| compound | case | method | remark | quadrupole coupling C_Q of ²H [MHz] | field-gradient asymmetry η |
|---|---|---|---|---|---|
| amorphous InGaZnO4 (cooled at 270 K/ps) | H atom (of a hydroxyl; nearest O at 0.990 and 1.85 Å; its O has Zn at 1.96 Å (which has 4 O), Zn at 1.99 Å (4 O), Zn at 2.16 Å (5 O)) at an O vacancy holding two H (charge +2; as one H on metal and a hydroxyl; the missing O was bonded to 2 Ga and 1 Zn; nearest metals Ga at 1.8 Å, Zn at 1.9 Å, Ga at 2.4 Å, In at 2.8 Å and Zn at 3.6 Å) | r2SCAN | such values missed their lab check, which had only other elements; a learned potential made the glass; includes a lasting rearrangement of the glass | 0.220 | 0.02 |